Simulation summary

| Compound | Space group | Case | Method | Remark | Result | measured |
|---|---|---|---|---|---|---|
| Fe<sub>5</sub>RuPd<sub>4</sub> | Cmmm, orthorhombic | -3% biaxial strain in (100), no Poisson relaxation | PBEsol | - | magnetization M 1.38 μ_B/atom | - |
| La<sub>3</sub>Y<sub>2</sub>LuO<sub>9</sub> | P3m1, trigonal | - | CHGNet 0.3.0 (machine-learned potential) | - | cell volume per atom 15.1 Å³ per atom | - |
| ordered NbS<sub>1.5</sub>Te<sub>0.5</sub> | - | isolated sheet | WC | - | near-Fermi-level density of states (DOS, window half-width ≈ 0.2 eV) 0.832 states/eV per atom | - |
| Bi<sub>4</sub>Ge<sub>3</sub>O<sub>12</sub> | I4/mmm, tetragonal | [110] axis strained uniaxially by +3% | HSE06+D3(BJ) | - | calculated energy gap 2.35 eV | unstrained Bi4Ge3O12 (eulytite, I-43d): band gap 4.1 eV (298 K, approximate value) |
| Ga<sub>3</sub>AlN<sub>3</sub>P | Pm, monoclinic | - | r²SCAN | - | cell volume per atom 13.1 Å³ per atom | - |
| Ba2Sc2P2O | I4/mmm | - | PBEsol | - | formation energy from the elements -1.75 eV atom⁻¹ | - |
| MnFeNi<sub>4</sub>Ga<sub>2</sub> | P4/mmm, tetragonal | - | r²SCAN | - | magnetization M 1.11 μ_B/atom | - |
| TaSn | I4/mmm, tetragonal | with the lattice vectors of VSn | OFR2 | - | near-Fermi-level density of states (DOS, window half-width ≈ 0.2 eV) 0.796 states/eV per atom; ⟨v<sub>F</sub>⟩ 3.849 10⁵ m/s | - |
| Hf<sub>6</sub>Sn<sub>2</sub>As | P-62m, hexagonal | - | optB88-vdW | doubtful: it includes the strain energy of another functional's geometry | formation energy from the elements -0.43 eV atom⁻¹ | - |
| VWFe | P4/nmm, tetragonal | - | PBEsol+DMFT | - | largest persistent d-electron local moment in the paramagnet 1.227 μ_B; highest instantaneous on-site magnetic moment of the d electrons 2.077 μ_B; ratio of the quasiparticle effective mass to the band mass 2.752 | - |
| SrCaMg<sub>4</sub>Al<sub>4</sub>N<sub>8</sub> | P1, triclinic | - | HSE06+BSE | - | index of refraction n at a wavelength of 589 nm accounting for electron-hole attraction 2.347 | - |
| VSiSe | P4/nmm, tetragonal | with the lattice vectors of NbSiSe | HSE06 | - | near-Fermi-level density of states (DOS, window half-width ≈ 0.2 eV) 0.304 states/eV per atom | - |